First-principles data

B-doped 4H-SiC (P6₃mc, 1.0×10²¹ cm⁻³, 2.08% of C sites substituted), ordered array of neutral impurities on quasi-cubic (k) sites, 4 nearest-neighbor Si, pure host's r2SCAN lattice, local symmetry 3m, spin-orbit coupling neglected | LAK on r2SCAN geometries (remark: not checked against measurements; another form is close in energy, and other methods may prefer it) | energy of the VBM above the Fermi level for the undoped host at the same hole concentration, assuming rigid bands 0.165 eV | N(E_F) of the undoped host with rigid bands at the same hole concentration 9.2e+21 per eV per cm³
P at the Σ3 (112)[1-10] symmetric tilt grain boundary in fcc Ir, one solute atom per 0.72 nm² | DFT (PBEsol) (remark: only its sign in r2SCAN was checked against measurements) | ΔW_sep per solute atom (Rice-Wang), as-cleaved solute site, negative for embrittlement -2.57 eV
loss of hydrogen to the surface, cyclo[CH2CH2CH2CHCH]* → cyclo[CH2CH2CHCHCH]* + H*, on Ni-terminated δ-Ni2Si(100) (axes b < a < c) | optB88-vdW//rev-vdW-DF2 (remark: not checked against measurements) | reaction energy at infinite separation of the adsorbed species 0.47 eV
gas-phase negative ion formation via e⁻ + SeOF2 → SeOF⁻ + F | PBE0-D3(BJ)//ωB97X-D3(BJ) (remark: not checked against measurements) | E_th (thermochemical, 0 K) 1.94 eV
Si on an outer site of N in free-standing monolayer MoSi2N4 | r2SCAN+rVV10 (remark: a shallow level, mostly set by the cell's size; depends on the cell's size; such values missed their lab check) | (-1/0) thermodynamic transition level above the valence band edge 0.37 eV | (-1/0) thermodynamic transition level below the conduction band edge 1.53 eV | CTL (0/-1) w.r.t. vacuum -5.10 eV
beta-Ga2O3 (C2/m), As on Ga's site, octahedral Ga site, neutral, 1e20 defects/cm³, averaged over directions | HSE06 (partly with r2SCAN force constants) + T-matrix and Boltzmann transport (remark: the same calculation in r2SCAN missed its lab check) | lattice thermal conductivity κ_L at room temperature for a boundary mean free path of 20 nm 5.12 W m⁻¹ K⁻¹ | lattice thermal conductivity κ_L at room temperature for a boundary mean free path of 100 nm 8.00 W m⁻¹ K⁻¹ | lattice thermal conductivity κ_L at room temperature for a boundary mean free path of 1000 nm 12.0 W m⁻¹ K⁻¹
Mn at the symmetric [1-210] tilt grain boundary with (10-12) boundary plane in hcp Ru, A = 0.69 nm² per solute | RPBE (remark: only its sign in r2SCAN was checked against measurements) | Rice-Wang ΔW_sep per solute, most favorable free-surface site on either side of the fracture (< 0 embrittling) -0.16 eV
the gas-phase dissociative ionization e⁻ + GaCl2I → GaClI⁺ + Cl + 2 e⁻ | B2GP-PLYP-D3(BJ)//ωB97X-D3(BJ) (remark: not checked against measurements) | E_th (thermochemical, 0 K) 11.68 eV
homogeneous gas reaction in which VOCl3 and Al(CH3)3 swap ligands to yield VO(CH3)Cl2 and Al(CH3)2Cl | PBE0-D3(BJ)//ωB97X-D3(BJ) (remark: not checked against measurements) | activation enthalpy at 298 K relative to the separated reactants on the singlet surface -29.4 kJ/mol
amorphous mixed oxide of indium, gallium and zinc in the atomic proportions 10:1:1, O atom (of a hydroxyl; neighbours In at 2.12 Å (which has 6 O), In at 2.27 Å (5 O), In at 2.31 Å (6 O); H at 1.002 Å; 1.0 Å from the defect) at interstitial H (charge +1; as a hydroxyl; nearest metals In at 2.7 Å, In at 2.7 Å, In at 2.8 Å, In at 2.8 Å and In at 2.9 Å) | HSE06 ΔSCF on r2SCAN geometries (remark: a learned potential made the glass; without the cell's charged background, about 0.2 eV higher per unit of positive charge) | O 1s BE shift vs. mean O BE of the defect-free film 1.69 eV
fcc Rh(111) roughened by a compact island of about half a monolayer of its own atoms, 100 Å² surface cell | LAK + Boltzmann transport (remark: the same calculation in r2SCAN missed its lab check) | 1 − p, with p the Fuchs specularity parameter (0 for specular reflection) 0.903 | Δρ·d per surface, thick-film limit 4.67 μΩ cm nm
a-In2O3, In atom (bonded to 4 O at 2.04 to 2.14 Å), quenched sample no. 3, free of defects | LAK on r2SCAN geometries (remark: such values missed their lab check, which had only other elements; a learned potential made the glass) | ¹¹⁵In NQCC (C_Q) -206 MHz